1. Ba3In2P4 (space group C2/c), Cr(In), at the allowed chemical potentials that minimize its formation energy: r²SCAN+rVV10 with HSE06 band edges defect formation energy ΔH_D,q (q = +3, E_F = E_V) 0.58 eV, defect formation energy ΔH_D,q (q = +2, E_F = E_V) 0.23 eV, defect formation energy ΔH_D,q (q = +1, E_F = E_V) 0.16 eV, defect formation energy ΔH_D,q (q = 0, E_F = E_V) 0.83 eV, defect formation energy ΔH_D,q (q = -1, E_F = E_V) 1.79 eV, defect formation energy ΔH_D,q (q = -2, E_F = E_V) 3.10 eV
2. BaSi2O2N2 (space group Pbcn), N on Si's site: HSE06 trap level E_t − E_v (+/−) 2.44 eV, trap depth E_c − E_t (+/−) 1.99 eV, trap level E_t − E_v (−/2−) 3.31 eV, trap depth E_c − E_t (−/2−) 1.13 eV
3. titanium monoselenide (TiSe) (space group Pnma), Se diffusion via vacancies, path: the easiest that leads in all three directions: r²SCAN on a learned potential's paths energy barrier for 3D migration 3.02 eV
4. monoclinic wolframite scandium niobate, O(i): HSE06 trap level E_t − E_v (2+/+) 1.11 eV, trap depth E_c − E_t (2+/+) 4.10 eV, trap level E_t − E_v (+/0) 1.26 eV, trap depth E_c − E_t (+/0) 3.95 eV, trap level E_t − E_v (0/2−) 2.65 eV, trap depth E_c − E_t (0/2−) 2.56 eV
5. AgMg2GaS4 (space group I-42m), self-trapped hole polaron: r2SCAN polaron binding energy 0.17 eV, level energy relative to the VBM (E − E_VBM) 0.50 eV, energy cost of the lattice distortion 0.33 eV
6. Ba3Al2F12 (space group Pnnm), O(F), 4f site at (0, 0.5, 0.37), at the chemical potential limit giving the lowest defect formation energy: r²SCAN with HSE06 band edges formation energy for E_F in the middle of the band gap 0.19 eV
7. (310) Na2AuBi surface (space group Cmcm), top layer Bi, then Na, from the bulk band edges: HSE06 conduction band minimum below the vacuum level 3.10 eV
8. (110) HoIn3 surface (space group Pm-3m), top layer 2 In, then HoIn: r2SCAN work function Φ 4.05 eV
9. CaAs (space group P-62m), O(As), Wyckoff site 2e at 0, 0, 0.29, growth conditions giving the lowest defect formation energy: r²SCAN+rVV10 with HSE06 band edges defect formation energy ΔH_D,q (q = -1, E_F = E_V) 1.99 eV
10. ordered Mg0.5Hg0.25Cd0.25S (space group I-42m), V(Hg): HSE06 (remark: further charges may be stable) trap level E_t − E_v (4+/2+) 0.20 eV, trap depth E_c − E_t (4+/2+) 2.39 eV, trap level E_t − E_v (2+/0) 0.89 eV, trap depth E_c − E_t (2+/0) 1.69 eV, trap level E_t − E_v (0/2−) 1.23 eV, trap depth E_c − E_t (0/2−) 1.35 eV
11. La3CuGeS7 (space group P63), Nd(La), at the allowed chemical potentials that minimize its formation energy: r²SCAN with HSE06 band edges (remark: further charges may be stable) formation energy for E_F in the middle of the band gap 0.02 eV
12. BaZn(CO3)F2 (space group P63/m): r2SCAN calculated band gap 5.78 eV
13. (001) m-hafnium dioxide surface, top layer O, then O and Hf: r2SCAN surface energy 1.77 J m-2
14. K2H7P3O9 (space group P-1), (101) surface, ending in HO (out of HO3) over half a plane of H, PO, H, 2 O, half a plane of H, 2 O (out of HO3) and K, from the bulk band edges: HSE06 conduction band minimum below the vacuum level 0.10 eV
15. ZrW2 (space group Fd-3m), (100) surface, ending in 2 W over Zr: r2SCAN work function Φ 4.05 eV
16. SbOCl (space group P21/c), (001) surface, ending in SbO over Cl, from the bulk band edges: HSE06 conduction band minimum below the vacuum level 2.52 eV
17. wurtzite GaSb (space group P63mc), interstitial Ga: HSE06 (remark: further charges may be stable) trap level E_t − E_v (+/0) 0.74 eV, trap depth E_c − E_t (+/0) 0.00 eV
18. (101) RbBa4Sb3O surface (space group I4/mcm), top layer half a plane of RbBa2, then Sb, from the bulk band edges: HSE06 valence band maximum below the vacuum level 2.88 eV
19. C18H18Br2N2 (space group P21/c), S on N's site, in equilibrium with the phases into which the crystal would decompose: r²SCAN+rVV10 with HSE06 band edges (remark: Its formation energy is below zero at every Fermi level, so either the crystal takes up this defect in bulk, or a competing phase that would limit it isn't listed) defect formation energy ΔH_D,q (q = +1, E_F = E_V) -1.89 eV, defect formation energy ΔH_D,q (q = 0, E_F = E_V) -0.51 eV, defect formation energy ΔH_D,q (q = -1, E_F = E_V) 3.44 eV
20. Zn2SeS (space group P3m1), F on Se's site, in the growth that favours it most: r²SCAN with HSE06 band edges formation energy for E_F in the middle of the band gap 0.86 eV
21. Ca6AgAu2 (space group Immm), Ag and Au on each other's sites, charge: 0: r2SCAN antisite pair formation energy (nearby sites) 0.26 eV
22. (110) enargite Cu3AsS4 surface, top layer CuS, then CuS and CuS: r2SCAN surface energy 0.26 J m-2
23. Sb4SiTe7 (space group P-3m1), Sb–Si antisite pair, charge: 0: r²SCAN+rVV10 antisite pair formation energy (nearby sites) 0.08 eV
24. Ca4Al2Si2O11 (space group C2), interstitial H, in the growth that favours it most: r²SCAN with HSE06 band edges defect formation energy ΔH_D,q (q = +1, E_F = E_V) -1.64 eV, defect formation energy ΔH_D,q (q = -1, E_F = E_V) 6.02 eV